Computed values

When sigma-5 (210)[001] symmetric tilt grain boundary in fcc Ir with Ti impurity (substituting on the most compressed Ir site, one solute atom per 0.83 nm²) is calculated with DFT (r2SCAN) (remark: this method missed its lab check), the segregation energy relative to a substitutional site in bulk Ir (negative = favorable segregation) is 0.09 eV.